First-principles data

amorphous indium zinc oxide with an atomic In:Zn ratio of 1:3, O atom (bonded to 4 Zn; 2.62 Å from the defect) at interstitial H (charge -1; as H on metal; nearest metals Zn at 1.8 Å, Zn at 1.9 Å, In at 2.1 Å, Zn at 2.9 Å and Zn at 3.0 Å); HSE06 on r2SCAN geometries (remark: such values missed their lab check; a learned potential made the glass; usually not the lowest form at this charge); ¹⁷O quadrupolar coupling constant C_Q: 4.62 MHz
underdense amorphous InGaZnO₄ of density 5.53 g/cm³, O atom (bonded to 1 In, 1 Ga and 1 Zn; 3.81 Å from the defect) at interstitial H (charge +1; as a hydroxyl; nearest metals Ga at 2.4 Å, In at 2.7 Å, Ga at 2.8 Å, Zn at 2.9 Å and Ga at 2.9 Å); HSE06 on r2SCAN geometries (remark: such values missed their lab check; a learned potential made the glass); ¹⁷O quadrupolar coupling constant C_Q: -4.72 MHz
amorphous gallium zinc oxide with an atomic Ga:Zn ratio of 5:1, O atom (bonded to 2 Ga and 1 Zn; 2.63 Å from the defect) at interstitial H (charge -1; as a hydroxyl; nearest metals Ga at 2.4 Å, Ga at 2.6 Å, Ga at 2.6 Å, Ga at 2.8 Å and Zn at 2.8 Å); HSE06 on r2SCAN geometries (remark: such values missed their lab check; a learned potential made the glass; it may ionize in a larger cell; metals trap two of the electrons, and in HSE06 such forms are almost never as stable as charge +1; includes a lasting rearrangement of the glass); ¹⁷O quadrupolar coupling constant C_Q: 5.55 MHz
amorphous Ga2O3, O atom (bonded to 3 Ga; 3.96 Å from the defect) at interstitial H (charge +1; as a hydroxyl; nearest metals Ga at 2.4 Å, Ga at 2.5 Å, Ga at 3.0 Å, Ga at 3.3 Å and Ga at 3.4 Å); LAK on r2SCAN geometries (remark: such values missed their lab check; a learned potential made the glass); ¹⁷O quadrupolar coupling constant C_Q: 5.30 MHz
amorphous gallium zinc oxide with an atomic Ga:Zn ratio of 1:1, O atom (bonded to 3 Ga; 3.70 Å from the defect) at an O vacancy (charge +2; the missing O was bonded to 2 Ga and 1 Zn; nearest metals Ga at 1.9 Å, Ga at 2.0 Å, Zn at 2.2 Å, Zn at 3.1 Å and Ga at 3.2 Å); LAK on r2SCAN geometries (remark: such values missed their lab check; a learned potential made the glass); ¹⁷O quadrupolar coupling constant C_Q: 5.75 MHz
non-crystalline In–Ga–Zn oxide with [In]:[Ga]:[Zn] = 4:1:1, O atom (bonded to 3 In at 2.05 to 2.16 Å), quenched sample no. 2, free of defects; DFT (r2SCAN) (remark: such values missed their lab check; a learned potential made the glass; the sign means little, as η is near 1); ¹⁷O quadrupolar coupling constant C_Q: -4.29 MHz; electric field gradient asymmetry parameter: 0.96
non-crystalline In–Ga–Zn oxide with [In]:[Ga]:[Zn] = 3:1:1, O atom (bonded to 3 In and 1 Ga; 3.03 Å from the defect) at interstitial H (charge -1; as H on metal; nearest metals In at 1.8 Å, Zn at 1.9 Å, Ga at 2.7 Å, In at 2.9 Å and In at 3.3 Å); HSE06 on r2SCAN geometries (remark: such values missed their lab check; a learned potential made the glass; usually not the lowest form at this charge; the sign means little, as η is near 1); ¹⁷O quadrupolar coupling constant C_Q: 2.13 MHz
amorphous In-Ga-Zn oxide (In:Ga:Zn = 4:2:3), O atom (bonded to 4 Zn at 1.91 to 1.97 Å), defect-free, quenched sample 2; LAK on r2SCAN geometries (remark: such values missed their lab check; a learned potential made the glass); ¹⁷O quadrupolar coupling constant C_Q: -1.72 MHz
non-crystalline In–Ga–Zn oxide with [In]:[Ga]:[Zn] = 5:1:3, O atom (bonded to 2 In and 2 Zn; 3.26 Å from the defect) at an O vacancy (charge +2; the missing O was bonded to 2 In and 2 Zn; nearest metals Zn at 2.3 Å, In at 2.6 Å, Zn at 2.8 Å, In at 2.8 Å and Ga at 3.1 Å); DFT (r2SCAN) (remark: such values missed their lab check; a learned potential made the glass; includes a lasting rearrangement of the glass); ¹⁷O quadrupolar coupling constant C_Q: 3.18 MHz; electric field gradient asymmetry parameter: 0.39
amorphous indium zinc oxide with an atomic In:Zn ratio of 1:5, O atom (bonded to 1 In and 3 Zn; 2.88 Å from the defect) at an O vacancy holding two H (charge 0; as two H on metals; the missing O was bonded to 1 In and 3 Zn; nearest metals Zn at 2.0 Å, Zn at 2.1 Å, In at 2.4 Å, Zn at 2.6 Å and Zn at 2.6 Å); DFT (r2SCAN) (remark: such values missed their lab check; a learned potential made the glass); ¹⁷O quadrupolar coupling constant C_Q: -3.49 MHz; electric field gradient asymmetry parameter: 0.81
amorphous indium gallium oxide with an atomic In:Ga ratio of 1:1, O atom (bonded to 1 In and 2 Ga at 1.81 to 2.21 Å), quenched sample no. 4, free of defects; HSE06 on r2SCAN geometries (remark: such values missed their lab check; a learned potential made the glass); ¹⁷O quadrupolar coupling constant C_Q: 5.13 MHz
amorphous In-Ga-Zn oxide (In:Ga:Zn = 1:3:2), O atom (bonded to 3 Ga at 1.84 to 1.89 Å), defect-free, quenched sample 5; r2SCAN with semicore states (remark: such values missed their lab check; a learned potential made the glass); ¹⁷O quadrupolar coupling constant C_Q: 5.36 MHz
non-crystalline In–Ga–Zn oxide with [In]:[Ga]:[Zn] = 2:1:1, O atom (bonded to 2 In and 1 Ga; 2.93 Å from the defect) at an O vacancy holding one H (charge +1; as H on metal; the missing O was bonded to 3 In and 1 Ga; nearest metals In at 2.0 Å, Ga at 2.0 Å, In at 2.7 Å, In at 3.3 Å and Ga at 3.6 Å); LAK on r2SCAN geometries (remark: such values missed their lab check; a learned potential made the glass); ¹⁷O quadrupolar coupling constant C_Q: 3.99 MHz
non-crystalline In–Ga–Zn oxide with [In]:[Ga]:[Zn] = 1:2:1, O atom (bonded to 2 In and 1 Ga; 3.45 Å from the defect) at an O vacancy holding two H (charge +2; as one H on metal and a hydroxyl; the missing O was bonded to 2 In, 1 Ga and 1 Zn; nearest metals Zn at 2.0 Å, Ga at 2.1 Å, In at 2.5 Å, In at 2.9 Å and Ga at 3.2 Å); LAK on r2SCAN geometries (remark: such values missed their lab check; a learned potential made the glass); ¹⁷O quadrupolar coupling constant C_Q: 4.53 MHz
amorphous In-Ga-Zn oxide (In:Ga:Zn = 3:1:2), O atom (bonded to 2 In and 1 Ga; 3.49 Å from the defect) at interstitial H (charge -1; as H on metal; nearest metals Ga at 1.7 Å, In at 1.9 Å, Zn at 2.2 Å, Ga at 3.0 Å and In at 3.4 Å); HSE06 on r2SCAN geometries (remark: such values missed their lab check; a learned potential made the glass; the structure isn't a minimum in HSE06; usually not the lowest form at this charge); ¹⁷O quadrupolar coupling constant C_Q: 5.09 MHz
non-crystalline In–Ga–Zn oxide with [In]:[Ga]:[Zn] = 2:1:3, O atom (bonded to 2 In and 2 Zn at 1.94 to 2.32 Å) (the lower in coupling of 2 such), quenched sample no. 2, free of defects; r2SCAN with semicore states (remark: such values missed their lab check; a learned potential made the glass); ¹⁷O quadrupolar coupling constant C_Q: -1.86 MHz
amorphous indium gallium oxide with an atomic In:Ga ratio of 1:5, O atom (bonded to 4 Ga at 1.88 to 2.30 Å), quenched sample no. 1, free of defects; LAK on r2SCAN geometries (remark: such values missed their lab check; a learned potential made the glass); ¹⁷O quadrupolar coupling constant C_Q: -3.88 MHz
amorphous In2O3, O atom (bonded to 4 In; to 3 In without the defect; 3.71 Å from the defect) at interstitial H (charge -1; as a hydroxyl; nearest metals In at 2.6 Å, In at 2.7 Å, In at 3.0 Å, In at 3.2 Å and In at 3.2 Å); DFT (r2SCAN) (remark: such values missed their lab check; a learned potential made the glass; it may ionize in a larger cell; metals trap two of the electrons, and in HSE06 such forms are almost never as stable as charge +1; includes a lasting rearrangement of the glass); ¹⁷O quadrupolar coupling constant C_Q: 2.72 MHz; electric field gradient asymmetry parameter: 0.81
non-crystalline In–Ga–Zn oxide with [In]:[Ga]:[Zn] = 2:1:2, O atom (bonded to 3 In and 1 Zn; 3.07 Å from the defect) at an O vacancy (charge +2; the missing O was bonded to 1 In and 3 Zn; nearest metals Zn at 1.8 Å, Zn at 2.7 Å, In at 3.1 Å, Zn at 3.5 Å and Ga at 3.6 Å); HSE06 on r2SCAN geometries (remark: such values missed their lab check; a learned potential made the glass; includes a lasting rearrangement of the glass); ¹⁷O quadrupolar coupling constant C_Q: 0.77 MHz
non-crystalline In–Ga–Zn oxide with [In]:[Ga]:[Zn] = 10:1:1, O atom (bonded to 4 In; to 3 In without the defect; 2.52 Å from the defect) at interstitial H (charge -1; as H on metal; nearest metals In at 1.8 Å, In at 1.9 Å, Ga at 3.1 Å, Ga at 3.3 Å and In at 3.3 Å); DFT (r2SCAN) (remark: such values missed their lab check; a learned potential made the glass; usually not the lowest form at this charge; includes a lasting rearrangement of the glass); ¹⁷O quadrupolar coupling constant C_Q: 3.13 MHz; electric field gradient asymmetry parameter: 0.53
non-crystalline In–Ga–Zn oxide with [In]:[Ga]:[Zn] = 1:3:6, O atom (bonded to 1 In and 2 Zn; to 1 In and 3 Zn without the defect; 1.82 Å from the defect) at an O vacancy (charge +2; the missing O was bonded to 1 In and 2 Zn; nearest metals In at 2.1 Å, Zn at 2.3 Å, Zn at 3.0 Å, Ga at 3.3 Å and Zn at 3.4 Å); DFT (r2SCAN) (remark: such values missed their lab check; a learned potential made the glass); ¹⁷O quadrupolar coupling constant C_Q: -4.68 MHz; electric field gradient asymmetry parameter: 0.61
amorphous indium gallium oxide with an atomic In:Ga ratio of 1:2, O atom (bonded to 1 In and 2 Ga at 1.85 to 2.07 Å) (the lower in coupling of 2 such), quenched sample no. 1, free of defects; LAK on r2SCAN geometries (remark: such values missed their lab check; a learned potential made the glass); ¹⁷O quadrupolar coupling constant C_Q: 4.26 MHz
non-crystalline In–Ga–Zn oxide with [In]:[Ga]:[Zn] = 1:1:4, O atom (bonded to 2 In and 2 Zn; 3.00 Å from the defect) at an O vacancy holding two H (charge +2; as one H on metal and a hydroxyl; the missing O was bonded to 1 In and 3 Zn; nearest metals Zn at 1.9 Å, Zn at 2.0 Å, Zn at 2.4 Å, In at 2.6 Å and Ga at 3.1 Å); HSE06 on r2SCAN geometries (remark: such values missed their lab check; a learned potential made the glass); ¹⁷O quadrupolar coupling constant C_Q: 3.52 MHz